First-principles data

Compound  Space group  Theory  Result
MgHgSi2P4  I-4  DD-r2SCANH  calculated max. energy gap near E_F 2.284 eV; calculated ε(lowest unoccupied) − ε(highest occupied) 2.284 eV
tetragonal ordered PuAs0.5P0.5  P4/mmm, tetragonal  GGA-PBEsol  magnetization M 2.48 Bohr magnetons per atom